{"formula": "a single Cu adatom at a B step (with a triangular microfacet), with Ta in every second site of its edge, of Cu(111)", "xc": "GGA-PBEsol", "remark": "the same calculation in r2SCAN+rVV10 missed its lab check on barriers; the adatom is metastable, as it's lower once it enters or rearranges the surface; the added element's arrangement is assumed", "Ed on the upper terrace (hop mechanism) [eV]": 0.045, "hopping activation energy along the base of the step [eV]": 0.684, "activation energy for hopping down over the step edge, starting at the upper edge [eV]": 0.273, "ΔEES for the hopping mechanism, ETS(descent) − ETS(terrace) [eV]": -0.041, "step-descent barrier by exchange, from the upper step edge [eV]": 0.111, "EES (exchange), descent saddle relative to terrace saddle [eV]": -0.203}